First-principles data

Q: What does r2SCAN+rVV10 give for TiSi2(010) [Cmcm] deposited on tetragonal HfO2(001) (remark: this method failed a lab check: work of separation)?
A: The work per unit area to separate the interface into two free surfaces is 2.42 J m-2.

Task: estimate the r2SCAN+rVV10 with HSE06 band edges result for the fcc Pt(100)/orthorhombic PtO2(110) contact (remark: this method failed a lab check: a barrier's change between two metals on one substrate).
Answer: barrier height ΦBn 0.832 eV and barrier height ΦBp 1.28 eV

Q: What does r2SCAN+rVV10 give for rhombohedral ZnGeO3(0001) deposited on hexagonal CdS(0001)A?
A: The work per unit area to separate the interface into two free surfaces is 1.00 J m-2, the minimum distance across the interface d_min is 2.31 angstrom and the interfacial dipole is -0.0622 eV.

Task: estimate the DFT-r2SCAN result for Sc3ZrO (P4/mmm).
Answer: largest atomic magnetic moment 1.02 μB, net magnetization 0.00 T, magnitude of the spin polarization at the Fermi level 0.00 % and energy of the lowest non-ferromagnetic order relative to the ferromagnetic state -35 meV per magnetic atom

Task: estimate the r2SCAN+rVV10 result for monoclinic ZnSiO3(100) deposited on TiO2(101) [P42/mnm].
Answer: work per unit area to separate the interface into two free surfaces 1.34 J m-2, minimum distance across the interface d_min 1.92 angstrom and interfacial dipole -1.34 eV

Q: What does DFT-r2SCAN give for Nb2HfS3 (P-62m)?
A: The magnetic moment is 0.00 Bohr magnetons per atom.

Q: What does r2SCAN+rVV10 with HSE06 band edges give for I41/a BaMoO4(101) on P63mc CdSe(10-10)?
A: The valence-band edge of the film above that of the substrate is -2.22 eV and the conduction-band edge of the film above that of the substrate is 1.85 eV.

Q: What does r2SCAN+rVV10 give for fluorite CaF2(110) deposited on monoclinic LaTaO4(001), coincidence cell 2?
A: The work per unit area to separate the interface into two free surfaces is 1.43 J m-2, the minimum distance across the interface d_min is 2.14 angstrom and the interfacial dipole is -0.668 eV.

Q: What does a learned potential, on a structure that it relaxed and DFT didn't give for D022 Al3Ta (I4/mmm) (partner: Mg(0001), face: (0 0 1))?
A: The ML force field W_adh for the interface with Mg(0001) (MLFF-optimised structure, not re-optimised by DFT) is 2.24 J m-2 and the Wad/W_coh with Mg(0001) (MLIP energies and geometry, not DFT-relaxed) is 1.73.

Q: What does r2SCAN+rVV10 give for tetragonal LaCuOS(101) deposited on tetragonal LaCuOSe(101), coincidence cell 3?
A: The work per unit area to separate the interface into two free surfaces is 2.02 J m-2, the minimum distance across the interface d_min is 2.34 angstrom and the interfacial dipole is -0.236 eV.

Task: estimate the r2SCAN+rVV10 with HSE06 band edges result for the hexagonal ZrNi3(10-10)/monoclinic HfO2(10-1) contact (remark: this method failed a lab check: a barrier's change between two metals on one substrate).
Answer: barrier height ΦBn 1.59 eV and barrier height ΦBp 4.08 eV

Q: What does a dielectric-dependent hybrid + spin-orbit coupling give for the interface of β-Al0.25In0.25Ga1.5O3 with β-AlGaO3 on β-Ga2O3(−201)?
A: The conduction-band edge of the second layer above that of the first layer is 0.700 eV, the calculated Eg(first layer) is 5.05 eV and the calculated Eg(second layer) is 6.05 eV.

Task: estimate the DFT-r2SCAN result for AlNiHf6Sb (P-6).
Answer: energy released on reaction with solid magnesium 0.00 eV per Mg atom and first-stage gravimetric Mg uptake capacity 0.0 %

Task: estimate the r2SCAN+rVV10 result for NdPtAl2 (Cmcm) (partner: Mg(0001), face: (1 1 2)).
Answer: adhesion energy per unit area on Mg(0001) calculated with r2SCAN+rVV10 1.75 J m-2, r2SCAN+rVV10 wetting ratio with Mg(0001) 1.24 and interfacial energy γ with the magnesium (0001) surface calculated using r2SCAN+rVV10 0.55 J m-2

Q: What does r2SCAN+rVV10 give for hexagonal WC(10-11) deposited on tetragonal TiH2(101)?
A: The work per unit area to separate the interface into two free surfaces is 3.68 J m-2, the minimum distance across the interface d_min is 1.83 angstrom and the V_CPD is 0.0527 eV.

Q: What does r2SCAN+rVV10 give for Pm-3m TlCl(110) on P63/mmc YCuO2(10-10)?
A: The work per unit area to separate the interface into two free surfaces is 0.592 J m-2, the minimum distance across the interface d_min is 2.51 angstrom and the interfacial dipole is -0.348 eV.

Task: estimate the r2SCAN+rVV10 with HSE06 band edges result for Fm-3m LiF(100) on Pm-3m LaAlO3(100), fit 3.
Answer: valence-band edge of the film above that of the substrate -3.30 eV and conduction-band edge of the film above that of the substrate 3.68 eV

Task: estimate the r2SCAN+rVV10 result for cubic SrTe(100) deposited on tetragonal Sr4As2O(001).
Answer: work per unit area to separate the interface into two free surfaces 0.978 J m-2, minimum distance across the interface d_min 3.14 angstrom and interfacial dipole 0.735 eV

Q: What does r2SCAN+rVV10 give for trigonal Ti6O(0001) deposited on zinc-blende AlSb(111)A, coincidence cell 2 (remark: this method failed a lab check: work of separation)?
A: The work per unit area to separate the interface into two free surfaces is 2.76 J m-2.

Task: estimate the r2SCAN+rVV10 with HSE06 band edges result for the orthorhombic TiSi(110)/cubic In2O3(110) contact (remark: this method failed a lab check: a barrier's change between two metals on one substrate).
Answer: barrier height ΦBn -0.394 eV and barrier height ΦBp 3.00 eV

Task: estimate the r2SCAN+rVV10 result for cubic NaCl(100) deposited on rhombohedral TlErS2(0001).
Answer: work per unit area to separate the interface into two free surfaces 0.150 J m-2, minimum distance across the interface d_min 3.20 angstrom and interfacial dipole -0.187 eV

Task: estimate the r2SCAN+rVV10 with HSE06 band edges result for the rock-salt LiF(100)/tetragonal InGaAs2(001) [zincblende (100)] interface, coincidence cell 3.
Answer: valence-band edge of the film above that of the substrate -5.76 eV and conduction-band edge of the film above that of the substrate 5.53 eV

Task: estimate the r2SCAN+rVV10 result for cubic BaF2(111) deposited on trigonal CaMg2As2(0001), coincidence cell 2.
Answer: work per unit area to separate the interface into two free surfaces 0.617 J m-2, minimum distance across the interface d_min 1.91 angstrom and interfacial dipole -1.20 eV

Task: estimate the r2SCAN+rVV10 result for P-3m1 TiSe2(0001) on I4/mcm TiSb2(112).
Answer: work per unit area to separate the interface into two free surfaces 0.566 J m-2, minimum distance across the interface d_min 2.66 angstrom and V_CPD 1.03 eV